Calculated properties

LiO$_{2}$Y (P6$_{3}$/mmc); HSE06+BSE; median energy of optical excitations: 7.446 eV
FSbYbZn (P4/nmm), constrained to the EuZnSbF lattice; r2SCAN (remark: 4f levels left out); median energy of optical excitations: 3.747 eV
Al$_{2}$O$_{3}$ (Pna2$_{1}$); TASK; median energy of optical excitations: 16.12 eV
Cs$_{2}$F$_{6}$KSb (Fm$\bar{3}$m); r2SCAN; median energy of optical excitations: 11.88 eV
AuO$_{2}$Rh (R$\bar{3}$m), [1$\bar{1}$00]–[0001] shear strain: +3.6%; PBEsol; median energy of optical excitations: 2.657 eV; E$_{strained}$ − E$_{unstrained}$: 1.656 meV atom⁻¹; shear stress σ$_{s}$: 1.184 GPa
Ba4Ga6O12S (I-43m); PBEsol; median energy of optical excitations: 8.363 eV
HfPtS$_{3}$Te (P3m1), ε_[0001] = +4.5%, uniaxial; r2SCAN+rVV10; median energy of optical excitations: 3.112 eV; E$_{strained}$ − E$_{unstrained}$: 3.274 meV atom⁻¹; σ (uniaxial, tension positive): 1.004 GPa
akimotoite (MgO$_{3}$Si) (R$\bar{3}$), +3% biaxial strain parallel to (11$\bar{2}$0); LDA; median energy of optical excitations: 12.48 eV